First-principles data

Within GGA-PBEsol, indium phosphide (InP) is found to have a polycrystalline longitudinal sound velocity of 4.772 km s⁻¹, a shear sound speed (polycrystalline) of 2.588 km s⁻¹ and a ΘD (elastic) of 292.5 K. When it is measured, the longitudinal speed of sound is 4.99 km/s, the transverse speed of sound is 3.1 km/s (zincblende, 300 K) and the Debye temperature is 420 K. rock-salt BaTe (Fm-3m) (+1.5% uniaxial strain along [110], other dimensions held) was studied in WC, where its directionally averaged hole effective mass (harmonic mean) equals 0.374 m₀. ordered Sc₀.₅In₀.₅N (R3m, No. 160) was studied in vdW-DF-cx, where its calculated E_gap equals 1.30 eV. TiTaNbAl₅ (P4/mmm, No. 123) was studied in optB86b-vdW, where its density of states within about 0.2 eV of the Fermi energy equals 0.361 states/eV per atom.